[r2SCAN+rVV10 with HSE06 band edges] LaOCl/ZrNBr bilayer: electron barrier from the lower sheet into the upper = 2.27 eV
[r2SCAN+rVV10 with HSE06 band edges] MoSeTe/MoxW1−xSe2 (x = 0.25) bilayer: electron barrier from the lower sheet into the upper = 0.172 eV
[r2SCAN+rVV10 with HSE06 band edges] Cu2WS4 on PtSe2: electron barrier from the lower sheet into the upper = 0.279 eV
[r2SCAN+rVV10 with HSE06 band edges] GaS/SnSe bilayer: electron barrier from the lower sheet into the upper = -0.335 eV
[r2SCAN+rVV10 with HSE06 band edges] WSe2/HfNI bilayer: electron barrier from the lower sheet into the upper = 0.349 eV
[r2SCAN+rVV10 with HSE06 band edges] BiOBr/GeBi2Te4 bilayer: electron barrier from the lower sheet into the upper = -0.155 eV
[r2SCAN+rVV10 with HSE06 band edges] HgI2/WS2 bilayer: electron barrier from the lower sheet into the upper = -0.0771 eV
[r2SCAN+rVV10 with HSE06 band edges] MoTe2/PtS2 bilayer: electron barrier from the lower sheet into the upper = 0.412 eV
[r2SCAN+rVV10 with HSE06 band edges] PtTeS/HfSe2 bilayer: electron barrier from the lower sheet into the upper = -0.443 eV
[r2SCAN+rVV10 with HSE06 band edges] ZrS2/MoxW1−xSe2 (x = 0.25) bilayer: electron barrier from the lower sheet into the upper = -1.34 eV
[r2SCAN+rVV10 with HSE06 band edges] PtSeS on MgAl2Se4: electron barrier from the lower sheet into the upper = -1.28 eV
[r2SCAN+rVV10 with HSE06 band edges] CH/Bi2Se3 bilayer (remark: unreliable, as it has next to no gap): electron barrier from the lower sheet into the upper = 4.11 eV
[r2SCAN+rVV10 with HSE06 band edges] PtSTe/MoSeS bilayer: electron barrier from the lower sheet into the upper = 0.468 eV
[r2SCAN+rVV10 with HSE06 band edges] InOBr/SnSe2 bilayer: electron barrier from the lower sheet into the upper = 0.747 eV
[r2SCAN+rVV10 with HSE06 band edges] YOI/PbI2 bilayer: electron barrier from the lower sheet into the upper = 1.84 eV
[r2SCAN+rVV10 with HSE06 band edges] HfS2/WSe2 bilayer: electron barrier from the lower sheet into the upper = -1.32 eV
[r2SCAN+rVV10 with HSE06 band edges] CaI2/MoSi2N4 bilayer: electron barrier from the lower sheet into the upper = 1.13 eV
[r2SCAN+rVV10 with HSE06 band edges] LaOBr/PtO2 bilayer: electron barrier from the lower sheet into the upper = 2.42 eV
[r2SCAN+rVV10 with HSE06 band edges] WS2/WSSe bilayer: electron barrier from the lower sheet into the upper = -0.467 eV
[r2SCAN+rVV10 with HSE06 band edges] AlOCl on HfS3: electron barrier from the lower sheet into the upper = 3.23 eV
[r2SCAN+rVV10 with HSE06 band edges] HfNCl/PtTeSe bilayer: electron barrier from the lower sheet into the upper = 0.443 eV
[r2SCAN+rVV10 with HSE06 band edges] PtTeSe on MoSe2: electron barrier from the lower sheet into the upper = -0.623 eV
[r2SCAN+rVV10 with HSE06 band edges] YOI on WSe2: electron barrier from the lower sheet into the upper = 1.10 eV
[r2SCAN+rVV10 with HSE06 band edges] CdCl2/In2Se3-up bilayer: electron barrier from the lower sheet into the upper = 1.84 eV